At the r2SCAN level, AlGa2Sb2As (Cm, #8) (remark: doubtful: it includes the strain energy of another functional's geometry) shows a ΔH_mix relative to Ga2AlSb3 (Cm) and Ga2AlAs3 (Cm) of 21.46 meV/atom.